At the BEEF-vdW level, a (11-20) surface slab of Cs4KH5 (~9 Å thick, indexed on the ordered crystal's axes) shows a CBM depth below vacuum of 1.54 eV. At the PET-OMat-S (machine-learned potential) level, the (010) surface of LaMoO4 (space group C2/c) (17.2 Å film) shows an E_surf of 0.55 J/m2. At the r2SCAN meta-GGA level, a neutral S vacancy in Y2SSe2 (space group Cmcm) (30-atom cell) (remark: doubtful: the moment doesn't fit the electron count, so bands are partly filled on this k-mesh) shows a total spin moment per cell of 0.889 μB and a maximum spin magnetic moment on a single atom of 0.053 μB. According to DFT-LDA, YCr2O6 (space group P-31m, No. 162) has an electronic density of states near the Fermi level (within about 0.4 eV) of 0.465 states/eV per atom, a spin polarization around the Fermi energy of 98.79 % and a maximum spin magnetic moment on a single atom of 1.298 μB. According to AM05, Hf4Pt3Au (space group Pm) has an electronic density of states near the Fermi level (within about 0.4 eV) of 0.664 states/eV per atom. According to SOGGA, Ca2Au3Zn6 (space group P31m, No. 157) has an electronic density of states near the Fermi level (within about 0.4 eV) of 0.405 states/eV per atom. At the SevenNet-l3i5 (machine-learned potential) level, K4Ag2SbBi (space group Amm2, No. 38) shows a GH of 6.90 GPa, a Hill-averaged Young's modulus of 18.04 GPa, a max. Γ phonon freq. (computed cell) of 181.8 cm-1, a Hill-averaged Poisson ratio of 0.307, a polycrystalline longitudinal sound velocity of 2.479 km/s and a vt (polycrystal) of 1.309 km/s. According to LDA+U, a Cd substitutional on Mg in LiNbO3-type MgTiO3 (space group R3c, No. 161) (substituted fraction x = 1/8) has a calculated widest gap in the density of states around EF of 3.481 eV and a calculated energy gap between occupied and unoccupied states of 3.481 eV. Measurements on undoped MgTiO3 (geikielite, R-3) find a band gap of 3.7 eV. According to SevenNet-0 (machine-learned potential), a neutral Hg antisite on the Se site (site 2 of 2) in Hg3SeTe2 (space group P3m1, No. 156) (supercell size: 36 atoms, reference: pure elements) has a defect formation energy of 0.67 eV. At the PET-OMat-S (machine-learned potential) level, a neutral Cl vacancy in Na2H4AlO4Cl (space group P4/nmm, No. 129) (supercell size: 48 atoms, reference: pure elements) shows a defect formation energy of 3.06 eV. At the WC level, a neutral Te antisite on the Cd site in CdZn3Se2Te2 (space group R3m, No. 160) (supercell size: 32 atoms, reference: pure elements) (remark: doubtful: it includes the strain energy of another functional's geometry) shows a defect formation energy of 2.56 eV. At the r2SCAN+rVV10 level, a neutral Ti vacancy in TiVN (space group P3m1) (27-atom cell, from the pure elements) shows a defect formation energy of 4.26 eV. At the GGA-PBEsol level, a neutral Ar interstitial in FrRb2Ag3Sb2 (space group R-3m) (32-atom cell, from the pure elements) shows a defect formation energy of 2.02 eV. At the DFT-LDA level, a neutral Sn vacancy (site 3 of 4) in CdSn7O8 (space group Pmm2) (32-atom cell, from the pure elements) (remark: doubtful: it includes the strain energy of another functional's geometry) shows a defect formation energy of 2.45 eV. According to HSE06 hybrid DFT, V3Cr2Al (space group P4/mmm) has a calculated energy band gap of 0.00 eV. At the MACE-MPA-0 (machine-learned potential) level, Ru3RhAl8 (space group C2/m, No. 12) shows a cell volume per atom of 13.8 Å3/atom. According to GGA-PBEsol, a neutral Ni vacancy in LaScNiS3 (space group P2_1/m, No. 11) (supercell size: 24 atoms, reference: pure elements) has a defect formation energy of 0.29 eV. According to GGA-PBEsol, La2Ru4Al3InB2 (space group I4mm, No. 107) has a formation energy from the elements of -0.56 eV/atom. According to r2SCAN meta-GGA, a Cd substitutional on Pd (13-fold site) in Pd6Al5 (space group C2/m, No. 12) (substituted fraction x = 1/18) (remark: doubtful: a label or description may not fit the structure that was computed) has a lattice parameter along the a axis of 7.370 Å, a cell parameter along the b axis of 12.84 Å, a c of 4.297 Å, a ⟨dNN⟩ (dopant site, 13-fold coordination) of 2.886 Å and a relative change in mean atomic volume of 1.431 %. According to GGA-PBEsol, a neutral P vacancy in GaBPAs (space group R3m, No. 160) (biaxial ε∥ = -1.2%, (0001) plane in the ordered lattice's basis, cell size 28 atoms, μi at pure-element values) has a defect formation energy of 1.79 eV. According to OFR2, Ti substituting for W in WB2 (space group R-3m) (12.5% Ti) has an electronic density of states near the Fermi level (within about 0.4 eV) of 0.267 states/eV per atom. According to PET-OMat-S (machine-learned potential), HfFeIrGa (space group F-43m, No. 216) has a cell volume per atom of 14.8 Å3/atom. At the GGA-PBEsol level, a neutral O vacancy (site 4 of 4) in BaGa4O7 (space group C2/c, No. 15) (supercell size: 24 atoms, reference: pure elements) shows a defect formation energy of 4.53 eV. At the r2SCAN meta-GGA level, a neutral W-on-Al antisite in Ti2WAl (space group Fm-3m) (32-atom cell) (remark: doubtful: the average over energy may be far from the value at the Fermi level itself, and can even change the other way) shows an electronic density of states near the Fermi level (within about 0.4 eV) of 0.782 states/eV per atom.